First-principles data

Selenium vacancy (V_Se) diffusion in 3R-NbSe₂ (path: the easiest that leads in all three directions) was studied in r2SCAN+rVV10 on a learned potential's paths, where its migration barrier in all three directions equals 3.27 eV.
Copper vacancy (V_Cu) diffusion in monoclinic Cu₂In₂Se₃S in C2 (ion charge: 1, path: the easiest that leads in all three directions) was studied in r2SCAN on a learned potential's paths, where its migration barrier in all three directions equals 1.13 eV.
Within r2SCAN on a learned potential's paths, strontium vacancy (V_Sr) diffusion in orthorhombic Sr₂Pd₂Al in Fdd2 (path: the easiest that leads in all three directions) is found to have a migration barrier in all three directions of 0.51 eV.
Within r2SCAN+rVV10 on a learned potential's paths, Te migration by the vacancy mechanism in PdTe2 in P-3m1 (path: the easiest that leads in all three directions) is found to have a migration barrier in all three directions of 1.88 eV.
La migration by the interstitial mechanism in cubic LaAlO3 in Pm-3m (charge: 3, path: the easiest that leads in all three directions) was studied in r2SCAN on a learned potential's paths, where its migration barrier in all three directions equals 2.00 eV.